rev-vdW-DF2 gives Ir_4 on α-cristobalite SiO$_2$(101) with 4.9 Cl/nm² (most stable configuration found, no reaction with the surface) (remark: the same calculation in r2SCAN+rVV10 missed its lab check; a much lower form may have been missed; rests on an intact structure that is metastable against reacting with the surface; a cluster reacted with the surface in this method; the flat form may be barely stable, or a saddle; the heaped form may be barely stable, or a saddle) a cluster binding energy per atom vs. separated adatoms on the surface (positive = bound) of 2.28 eV, an energy required to detach a single atom from the cluster onto the bare surface as an isolated adatom of 3.83 eV, a formation energy per atom relative to the bulk metal of 3.66 eV and a cohesive energy per atom of the adsorbed cluster, including its bonding to the surface, vs. free atoms (positive = bound) of 4.05 eV.

r²SCAN+rVV10 gives a 2-atom In cluster on Ru(0001), with a quarter layer of O in hcp hollows (2×2) (lowest form found, unreacted with the surface) (remark: this method missed its lab check; the slab's magnetism may be an artefact) a cluster binding energy per atom vs. separated adatoms on the surface (positive = bound) of 0.08 eV, an energy required to detach a single atom from the cluster onto the bare surface as an isolated adatom of 0.16 eV and a cohesive energy per atom of the adsorbed cluster, including its bonding to the surface, vs. free atoms (positive = bound) of 3.22 eV.

PBEsol predicts that Sb_5 on clean β-Mo$_2$N(001) (most stable configuration found, no reaction with the surface) (remark: the same calculation in r2SCAN+rVV10 missed its lab check; a much lower form may have been missed) has a cluster binding energy per atom vs. separated adatoms on the surface (positive = bound) of -0.75 eV, an energy required to detach a single atom from the cluster onto the bare surface as an isolated adatom of -1.62 eV, a cohesive energy per atom of the adsorbed cluster, including its bonding to the surface, vs. free atoms (positive = bound) of 4.18 eV and an energy required to break up into separate 3- and 2-atom clusters on the surface of -0.20 eV.

RPBE gives a supported Co_6 cluster on bare RuO$_2$(110) (most stable configuration found, no reaction with the surface) (remark: the same calculation in r2SCAN+rVV10 missed its lab check; the slab's magnetism may be an artefact) a cluster binding energy per atom vs. separated adatoms on the surface (positive = bound) of 0.39 eV, an energy required to detach a single atom from the cluster onto the bare surface as an isolated adatom of 0.09 eV, a formation energy per atom relative to the bulk metal of 1.00 eV and a cohesive energy per atom of the adsorbed cluster, including its bonding to the surface, vs. free atoms (positive = bound) of 3.35 eV.

rev-vdW-DF2 gives a 2-atom W cluster on bare bixbyite In2O3(111) (lowest-energy configuration found, surface reaction allowed) (remark: the same calculation in r2SCAN+rVV10 missed its lab check; it reacts with the surface, and a lower structure may well be missing) a cluster binding energy per atom vs. separated adatoms on the surface (positive = bound) of -0.50 eV, a formation energy per atom relative to the bulk metal of 1.05 eV and a cohesive energy per atom of the adsorbed cluster, including its bonding to the surface, vs. free atoms (positive = bound) of 7.68 eV.

HSE06+D3(BJ)//r²SCAN+rVV10 gives a supported Cu_4 cluster on bare AlN(10$\bar{1}$0) (most stable configuration found, no reaction with the surface) (remark: the same calculation in r2SCAN+rVV10 missed its lab check; the flat form isn't level) a cluster binding energy per atom vs. separated adatoms on the surface (positive = bound) of 0.59 eV, a cohesive energy per atom of the adsorbed cluster, including its bonding to the surface, vs. free atoms (positive = bound) of 2.77 eV and an energy required to break up into separate 2- and 2-atom clusters on the surface of 0.56 eV.

HSE06+D3(BJ)//r²SCAN+rVV10 predicts that Ir_2 on Si(111) terminated with 1 ML CH$_3$, counted as one CH$_3$ per top Si atom (most stable configuration found, no reaction with the surface) (remark: the same calculation in r2SCAN+rVV10 missed its lab check; may include a change of the surface itself; an atom lies within the surface; includes the cost of raising sunken adatoms to the surface; rests on an intact structure that is metastable against reacting with the surface) has a cluster binding energy per atom vs. separated adatoms on the surface (positive = bound) of -1.30 eV and an energy required to detach a single atom from the cluster onto the bare surface as an isolated adatom of -2.61 eV.

PBEsol gives Ni_2 cluster supported on a MoSe$_2$ monolayer (most stable configuration found, no reaction with the surface) (remark: the same calculation in r2SCAN+rVV10 missed its lab check; rests on an intact structure that is metastable against reacting with the surface) a cluster binding energy per atom vs. separated adatoms on the surface (positive = bound) of -0.03 eV, an energy required to detach a single atom from the cluster onto the bare surface as an isolated adatom of -0.07 eV, a formation energy per atom relative to the bulk metal of 1.90 eV and a cohesive energy per atom of the adsorbed cluster, including its bonding to the surface, vs. free atoms (positive = bound) of 3.56 eV.

rev-vdW-DF2 predicts that a supported Cu_2 cluster on a (2×1)-reconstructed Si$_{0.5}$Ge$_{0.5}$(100) slab with fully H-capped dimers (one H on each of the two atoms) (most stable configuration found, no reaction with the surface) (remark: the same calculation in r2SCAN+rVV10 missed its lab check; an atom lies within the surface; includes the cost of raising sunken adatoms to the surface; rests on an intact structure that is metastable against reacting with the surface) has a cluster binding energy per atom vs. separated adatoms on the surface (positive = bound) of 0.44 eV and an energy required to detach a single atom from the cluster onto the bare surface as an isolated adatom of 0.88 eV.

PBEsol predicts that cluster of 3 Rh atoms on Ti(0001) (most stable configuration found, no reaction with the surface) (remark: the same calculation in r2SCAN+rVV10 missed its lab check; includes a change of the slab's own moment; the program warned about an electronic state; the slab's magnetism may be an artefact) has a cluster binding energy per atom vs. separated adatoms on the surface (positive = bound) of -0.04 eV, an energy required to detach a single atom from the cluster onto the bare surface as an isolated adatom of -0.02 eV, a formation energy per atom relative to the bulk metal of -0.94 eV and a cohesive energy per atom of the adsorbed cluster, including its bonding to the surface, vs. free atoms (positive = bound) of 7.61 eV.

rev-vdW-DF2 predicts that Ru_2 on one layer of hexagonal BN (h-BN) (most stable configuration found, no reaction with the surface) (remark: the same calculation in r2SCAN+rVV10 missed its lab check) has a cluster binding energy per atom vs. separated adatoms on the surface (positive = bound) of 1.27 eV, an energy required to detach a single atom from the cluster onto the bare surface as an isolated adatom of 2.55 eV, a formation energy per atom relative to the bulk metal of 4.70 eV and a cohesive energy per atom of the adsorbed cluster, including its bonding to the surface, vs. free atoms (positive = bound) of 2.46 eV.

r²SCAN+rVV10 gives cluster of 6 Ir atoms on W(110) (most stable configuration found, no reaction with the surface) (remark: this method missed its lab check) a cluster binding energy per atom vs. separated adatoms on the surface (positive = bound) of 0.25 eV, an energy required to detach a single atom from the cluster onto the bare surface as an isolated adatom of 0.30 eV, a formation energy per atom relative to the bulk metal of -0.43 eV, a cohesive energy per atom of the adsorbed cluster, including its bonding to the surface, vs. free atoms (positive = bound) of 8.01 eV, an energy required to break up into separate 4- and 2-atom clusters on the surface of 0.70 eV and an energy required to break up into separate 3- and 3-atom clusters on the surface of 0.76 eV.

PBEsol gives Mo_5 cluster on hydroxylated α-Al$_2$O$_3$(0001) with 15.3 bridging OH groups per nm² (most stable configuration found, no reaction with the surface) (remark: the same calculation in r2SCAN+rVV10 missed its lab check; rests on an intact structure that is metastable against reacting with the surface; a cluster changed between flat and heaped in this method; the flat form may be barely stable, or a saddle; its magnetic state differs between methods; the flat form isn't level) a cluster binding energy per atom vs. separated adatoms on the surface (positive = bound) of 3.54 eV, an energy required to detach a single atom from the cluster onto the bare surface as an isolated adatom of 5.13 eV, a formation energy per atom relative to the bulk metal of 3.15 eV, a cohesive energy per atom of the adsorbed cluster, including its bonding to the surface, vs. free atoms (positive = bound) of 3.97 eV and an energy required to break up into separate 3- and 2-atom clusters on the surface of 4.46 eV.

RPBE predicts that a 3-atom Ta cluster on bare TaC(100) (lowest form found, unreacted with the surface) (remark: the same calculation in r2SCAN+rVV10 missed its lab check; rests on an intact structure that is metastable against reacting with the surface) has a cluster binding energy per atom vs. separated adatoms on the surface (positive = bound) of 1.19 eV, an energy required to detach a single atom from the cluster onto the bare surface as an isolated adatom of 1.62 eV, a formation energy per atom relative to the bulk metal of 1.80 eV and a cohesive energy per atom of the adsorbed cluster, including its bonding to the surface, vs. free atoms (positive = bound) of 5.68 eV.

PBEsol gives a 6-atom Ru cluster on Rh(111) (lowest form found, unreacted with the surface) (remark: the same calculation in r2SCAN+rVV10 missed its lab check) a cluster binding energy per atom vs. separated adatoms on the surface (positive = bound) of 1.14 eV, an energy required to detach a single atom from the cluster onto the bare surface as an isolated adatom of 1.69 eV, a formation energy per atom relative to the bulk metal of 1.27 eV, a cohesive energy per atom of the adsorbed cluster, including its bonding to the surface, vs. free atoms (positive = bound) of 6.49 eV, an energy required to break up into separate 4- and 2-atom clusters on the surface of 1.96 eV and an energy required to break up into separate 3- and 3-atom clusters on the surface of 2.10 eV.

r²SCAN+rVV10 predicts that a 4-atom Pd cluster on bare WC(0001), ending in W (lowest form found, unreacted with the surface) (remark: this method missed its lab check; a larger cell may hold a lower, longer shape) has a cluster binding energy per atom vs. separated adatoms on the surface (positive = bound) of 0.11 eV, an energy required to detach a single atom from the cluster onto the bare surface as an isolated adatom of 0.16 eV, a cohesive energy per atom of the adsorbed cluster, including its bonding to the surface, vs. free atoms (positive = bound) of 4.97 eV and an energy required to break up into separate 2- and 2-atom clusters on the surface of 0.27 eV.

r²SCAN+rVV10 predicts that Au cluster with 4 atoms on a free-standing MoS$_2$ single layer containing V_S at one in 16 top S sites (most stable configuration found, no reaction with the surface) (remark: this method missed its lab check; each separated part has a vacancy of its own) has a cluster binding energy per atom vs. separated adatoms on the surface (positive = bound) of -0.54 eV, an energy required to detach a single atom from the cluster onto the bare surface as an isolated adatom of -0.80 eV and an energy required to break up into separate 2- and 2-atom clusters on the surface of -0.51 eV.

r²SCAN+rVV10 gives a Rh cluster of 5 atoms on θ-TaN(0001) with the next N layer fully replaced by NH (most stable configuration found, no reaction with the surface) (remark: this method missed its lab check; the program warned about an electronic state; the slab's magnetism may be an artefact; an idealized termination) a cluster binding energy per atom vs. separated adatoms on the surface (positive = bound) of 1.41 eV, a formation energy per atom relative to the bulk metal of 2.56 eV and a cohesive energy per atom of the adsorbed cluster, including its bonding to the surface, vs. free atoms (positive = bound) of 3.23 eV.

r²SCAN+rVV10 gives cluster of 4 Ni atoms on Cu(111) (most stable configuration found, no reaction with the surface) (remark: this method missed its lab check) a cluster binding energy per atom vs. separated adatoms on the surface (positive = bound) of 0.58 eV, an energy required to detach a single atom from the cluster onto the bare surface as an isolated adatom of 0.80 eV, a formation energy per atom relative to the bulk metal of 1.13 eV, a cohesive energy per atom of the adsorbed cluster, including its bonding to the surface, vs. free atoms (positive = bound) of 3.72 eV and an energy required to break up into separate 2- and 2-atom clusters on the surface of 1.43 eV.

rev-vdW-DF2 gives a 2-atom Ir cluster on bare rutile TiO2(110) (lowest form found, unreacted with the surface) (remark: the same calculation in r2SCAN+rVV10 missed its lab check; depends on the slab's thickness) a cluster binding energy per atom vs. separated adatoms on the surface (positive = bound) of 1.33 eV, an energy required to detach a single atom from the cluster onto the bare surface as an isolated adatom of 2.66 eV, a formation energy per atom relative to the bulk metal of 3.55 eV and a cohesive energy per atom of the adsorbed cluster, including its bonding to the surface, vs. free atoms (positive = bound) of 4.16 eV.

RPBE gives a supported Al_6 cluster on bare ZrN(100) (most stable configuration found, no reaction with the surface) (remark: the same calculation in r2SCAN+rVV10 missed its lab check) a cluster binding energy per atom vs. separated adatoms on the surface (positive = bound) of 0.28 eV, a formation energy per atom relative to the bulk metal of 0.19 eV, a cohesive energy per atom of the adsorbed cluster, including its bonding to the surface, vs. free atoms (positive = bound) of 2.97 eV, an energy required to break up into separate 4- and 2-atom clusters on the surface of -0.10 eV and an energy required to break up into separate 3- and 3-atom clusters on the surface of 0.25 eV.

rev-vdW-DF2 predicts that a cluster of 4 Pt atoms on graphene (most stable configuration found, no reaction with the surface) (remark: the same calculation in r2SCAN+rVV10 missed its lab check) has a cluster binding energy per atom vs. separated adatoms on the surface (positive = bound) of 1.44 eV, an energy required to detach a single atom from the cluster onto the bare surface as an isolated adatom of 1.96 eV, a formation energy per atom relative to the bulk metal of 2.60 eV and an energy required to break up into separate 2- and 2-atom clusters on the surface of 3.12 eV.

RPBE gives a 2-atom Al cluster on bare NiSi(010), in the setting Pnma, whose b is the shortest axis (lowest-energy configuration found, surface reaction allowed) (remark: the same calculation in r2SCAN+rVV10 missed its lab check; may include a change of the surface itself; it reacts with the surface, and a lower structure may well be missing; the thin slab distorts; the surface is metastable, as it has a lower form) a cluster binding energy per atom vs. separated adatoms on the surface (positive = bound) of -0.07 eV, a formation energy per atom relative to the bulk metal of -0.57 eV and a cohesive energy per atom of the adsorbed cluster, including its bonding to the surface, vs. free atoms (positive = bound) of 3.73 eV.

rev-vdW-DF2 gives a supported Pt2 cluster on the bare (10$\bar{1}$0) facet of ZnO in the wurtzite (B4) structure (most stable configuration found, no reaction with the surface) (remark: the same calculation in r2SCAN+rVV10 missed its lab check) a cluster binding energy per atom vs. separated adatoms on the surface (positive = bound) of 0.52 eV, an energy required to detach a single atom from the cluster onto the bare surface as an isolated adatom of 1.04 eV and a formation energy per atom relative to the bulk metal of 2.37 eV.